At the r²SCAN+rVV10 level, P42/nmc-phase Hf0.5Zr0.5O2 whose cation sites are 6.25% Sc and whose O sites are 1.56% vacant, the vacancies compensating the dopant (epitaxially strained to the (111) plane of the polar phase at +3% biaxial strain, in its own lowest-energy orientation, single Hf15Zr15Sc2O63 SQS) (remark: the tetragonal cell is distorted, and is tetragonal only on average) shows a volumetric mass density of 7.831 g cm⁻³ and an effective polar phonon frequency of 265 cm-1.
According to rev-vdW-DF2, solid Al(C11H20N2)(Me)3 (C11H20N2 has SMILES CC(C)(C)n1[c-][n+](C(C)(C)C)cc1) (molecular crystal, SG P21/c, 4 f.u./primitive cell) has a mass per unit volume of 1.086 g cm⁻³ and a lattice parameter (unique axis) of 14.720 Å.
According to r²SCAN+rVV10, P42/nmc-phase ZrO2 whose cation sites are 12.5% La and whose O sites are 3.12% vacant, the vacancies compensating the dopant (epitaxially strained to the (001) plane of the polar phase at +2% biaxial strain, in its own lowest-energy orientation, single Zr28La4O62 SQS) (remark: the tetragonal cell is distorted, and is tetragonal only on average) has a volumetric mass density of 5.914 g cm⁻³ and an effective polar phonon frequency of 252 cm-1.
At the r²SCAN+rVV10 level, tetragonal (P42/nmc) HfO2 with C on 6.25% of the cation sites (stress-free, one quasi-random Hf30C2O64 cell) (remark: the tetragonal cell is distorted, and is tetragonal only on average) shows a volumetric mass density of 10.010 g cm⁻³.